MgAl4As4Se in R3m, No. 160; HSE06; volume: 23.6 Å³ per atom
yttrium cobalt phosphide (YCo2P2) in I4/mmm, No. 139; PBEsol; volume: 13.4 Å³ per atom
tin mercury sulfide (SnHg3S4) in P-43m, No. 215; PBEsol; volume: 27.1 Å³ per atom
Ti4C3Si in Pmm2, No. 25; MS-PBEl; volume: 12.5 Å³ per atom
AlSiTe3 in P-31m; r2SCAN+rVV10; volume: 29.2 Å³ per atom
lead cadmium tin telluride (PbCdSn2Te4) in P2/m, No. 10; HSE06; volume: 31.6 Å³ per atom
intermetallic RhCu5 in P2/m, No. 10; r2SCAN; volume: 11.9 Å³ per atom
zirconium rhodium antimonide (ZrRhSb) in F-43m, No. 216; PET-OMat-S (machine-learned potential); volume: 21.1 Å³ per atom